Relaxed structures from a DFT study of cleavage through a sheet of Al on Si sites in the (111) plane of CoSi2 (Fm-3m); fluorite-type structure, 2.05 Al per nm² or 1 per 4 primitive cells of the plane, neutral cell, cut between atomic planes 1.53 Å apart, with Si outermost on both sides

They can include metastable forms, forms that only their symmetry keeps from distorting, and reference structures, such as a clean host or a free molecule. Many lattices were held, and may come from another functional. Learned potentials proposed many of the starting structures, and made any amorphous part.

A slab (1 Al, 16 Co and 31 Si atoms), relaxed in r2SCAN with the first 16 atoms held:
48
Lattice="7.5133 0 0 3.7567 6.5068 0 0 0 23.2" pbc="T T F"
Co 3.757 2.168 10.084
Co 7.513 2.168 10.084
Co 5.635 5.422 10.084
Co 9.392 5.422 10.084
Si 1.878 3.253 10.851
Si 5.635 3.253 10.851
Si 3.757 6.506 10.851
Si 7.513 6.506 10.851
Si 3.757 2.168 12.385
Si 7.513 2.168 12.385
Si 5.635 5.422 12.385
Si 9.392 5.422 12.385
Co 1.878 3.253 13.151
Co 5.635 3.253 13.151
Co 3.757 6.506 13.151
Co 7.513 6.506 13.151
Si 1.878 3.253 6.384
Si 5.635 3.253 6.384
Si 3.757 6.506 6.383
Si 7.513 6.506 6.384
Co 1.878 1.084 7.031
Co 5.635 1.084 7.031
Co 3.757 4.337 7.031
Co 7.513 4.337 7.039
Si 3.757 2.168 7.784
Si 7.513 2.166 7.783
Si 5.634 5.422 7.783
Si 9.393 5.422 7.783
Si 1.878 1.083 9.322
Si 5.636 1.083 9.322
Si 3.757 4.338 9.322
Si 7.513 4.337 9.329
Si 1.885 1.087 13.897
Si 5.629 1.087 13.897
Si 3.757 4.33 13.897
Si 7.513 4.337 13.883
Si 3.757 6.506 15.429
Si 3.757 0.007 15.47
Si 1.885 3.249 15.47
Si 5.629 3.249 15.47
Co 1.841 1.062 16.185
Co 5.673 1.062 16.185
Co 7.513 4.337 16.157
Co 3.757 4.38 16.185
Si 7.513 2.188 16.831
Si 5.652 5.412 16.831
Si 9.375 5.412 16.831
Al 3.757 2.168 16.982

A periodic cell of the crystal with a sheet of the guest (AlCo16Si31), relaxed in r2SCAN with its height free:
{"group": "R3m", "cell": {"a": 7.513, "c": 36.841}, "sites": [["Al", "3a", 0, 0, 0.3541], ["Co", "3a", 0, 0, 0.0415], ["Co", "3a", 0, 0, 0.2899], ["Co", "3a", 0, 0, 0.5418], ["Co", "3a", 0, 0, 0.7921], ["Co", "9b", 0.0002, 0.5001, 0.5415], ["Co", "9b", 0.0003, 0.5001, 0.7918], ["Co", "9b", 0.1668, 0.3336, 0.6248], ["Co", "9b", 0.1705, 0.3411, 0.3756], ["Si", "3a", 0, 0, 0.1041], ["Si", "3a", 0, 0, 0.2282], ["Si", "3a", 0, 0, 0.4791], ["Si", "3a", 0, 0, 0.6044], ["Si", "3a", 0, 0, 0.73], ["Si", "3a", 0, 0, 0.8545], ["Si", "3a", 0, 0, 0.979], ["Si", "9b", 0.0002, 0.5001, 0.979], ["Si", "9b", 0.0003, 0.5001, 0.1046], ["Si", "9b", 0.0003, 0.5002, 0.7291], ["Si", "9b", 0.0005, 0.5003, 0.6041], ["Si", "9b", 0.1668, 0.3335, 0.8124], ["Si", "9b", 0.1668, 0.3335, 0.5623], ["Si", "9b", 0.1668, 0.3337, 0.1877], ["Si", "9b", 0.1671, 0.3342, 0.6875]]}
